{"compound": "amorphous Al2O3 with 7.2 OH per nm²", "system": "reaction O-[C4H12NSi]* + MoO2Cl2 → O-MoOCl2(O[C4H12NSi])* at a full inhibitor layer of bis(dimethylamino)dimethylsilane (bound by SiMe2(NMe2)2 + H* → SiC4H12N* + C2H7N; 1.8 per nm²), less one molecule per cell,, 1.11 nm² cell, gas at 10 Pa", "method": "transition-state theory on ωB97M-V//r2SCAN+rVV10", "remark": "not checked against measurements; an unconfirmed saddle; one patch of a glass that a learned potential made; other bonds change too; the slab has a lower form; with estimated vibrations", "common logarithm of the forward reaction rate coefficient (per second, from the adsorbed state) at 400 °C": 4.0}
{"compound": "a-SiO₂ (4.1 OH/nm²)", "system": "reaction [C8H11O2Si]* + Mo(CO)6 → [C8H11O2Si]Mo(CO)5* + CO at a full inhibitor layer of trimethoxy(phenyl)silane (bound by SiPh(OMe)3 + H* → SiC8H11O2* + CH4O; 2.1 per nm²), less one molecule per cell,, 10 Pa gas pressure, 1.45 nm² cell", "method": "transition-state theory on ωB97M-V//r2SCAN+rVV10", "remark": "not checked against measurements; one patch of a glass that a learned potential made; the reference layer relaxed to a lower form; the slab has a lower form; with estimated vibrations", "common logarithm of the forward reaction rate coefficient (per second, from the adsorbed state) at 250 °C": -2.7}
{"compound": "hydroxylated (1̄11) surface of monoclinic HfO₂ with terminal and bridging OH coverages of 2.3 and 2.3 nm⁻², respectively", "system": "reaction Hf(NMe2)4 → Hf(NMe2)3* + NMe2* (with further changes of bonds; Hf(NMe2)4 = tetrakis(dimethylamido)hafnium), 10 Pa gas pressure, 1.31 nm² cell", "method": "transition-state theory on HSE06-D3(BJ)//r2SCAN+rVV10", "remark": "r2SCAN+rVV10 missed its lab check on sticking probabilities; with estimated vibrations", "common logarithm of the forward reaction rate coefficient (per second, from the adsorbed state) at 250 °C": 5.2}
{"compound": "clean Ru(0001) surface", "system": "reaction [C6H15O3Si]* + HfCp(NMe2)3 → NMe2* + [C6H15O3Si]Hf(C5H5)(NMe2)2* (HfCp(NMe2)3 = (cyclopentadienyl)tris(dimethylamido)hafnium) at a full inhibitor layer of trimethoxy(propyl)silane (bound by Si(nPr)(OMe)3 → SiC6H15O3* + ½ H2; 1.9 per nm²), 10 Pa gas pressure, 1.57 nm² cell", "method": "transition-state theory on optB88-vdW//r2SCAN+rVV10", "remark": "not checked against measurements; an unconfirmed saddle; with estimated vibrations", "common logarithm of the forward reaction rate coefficient (per second, from the adsorbed state) at 250 °C": -15.6}
{"compound": "amorphous Si3N4 with 4.3 NH2 and 4.3 NH per nm²", "system": "reaction Hacac → acac* + H* (by O-H scission, opening one of the surface's Si-N bonds; Hacac = acetylacetone (enol)), 1.16 nm² cell, gas at 10 Pa", "method": "transition-state theory on rev-vdW-DF2//r2SCAN+rVV10", "remark": "this method missed its lab check on sticking probabilities; its edge-sharing tetrahedra may be unusually reactive; one patch of a glass that a learned potential made; the slab has a lower form; with estimated vibrations", "common logarithm of the forward reaction rate coefficient (per second, from the adsorbed state) at 250 °C": 7.6}
{"compound": "clean W(110) surface", "system": "reaction CF3C2H4SH → C3H4F3S* + H* (by C-H scission), 10 Pa gas pressure, 1.13 nm² cell", "method": "transition-state theory on rev-vdW-DF2//r2SCAN+rVV10", "remark": "this method missed its lab check on sticking probabilities; with estimated vibrations", "common logarithm of the forward reaction rate coefficient (per second, from the adsorbed state) at 250 °C": 6.9}